r2SCAN meta-GGA predicts that orthorhombic SmRhIn2 (Cmcm) has a CIELAB lightness L* of 75, an a* coordinate in CIELAB color space of 2, a CIE 1976 b* coordinate of -3 and a C* of 3.
r²SCAN+U+rVV10 predicts that CdCl2-type nickel dichloride has a 3d orbital population per Ni atom (occupied states) of 8.3, a centroid of the occupied Ni 3d PDOS (E_VBM = 0) of -3.01 eV, a 3p orbital population per Cl atom (occupied states) of 5.5 and a centroid of the occupied Cl 3p PDOS (E_VBM = 0) of -2.26 eV.